Calculated properties

HSE06 hybrid DFT gives Li3AgBi4Zr2O8Se4 (C222) (remark: doubtful: it includes the strain energy of another functional's geometry) an enthalpy of mixing ΔH_mix from the I4/mmm end members Li₂Bi₂ZrO₄Se₂ and Ag₂Bi₂ZrO₄Se₂ of -0.475 meV per atom.
MACE-MPA-0 (machine-learned potential) gives LiAg3Bi4Zr2O8Se4 (C222) (remark: doubtful: the cell and its end members may not have kept one structure) an enthalpy of mixing ΔH_mix from the I4/mmm end members Li₂Bi₂ZrO₄Se₂ and Ag₂Bi₂ZrO₄Se₂ of 0.410 meV per atom.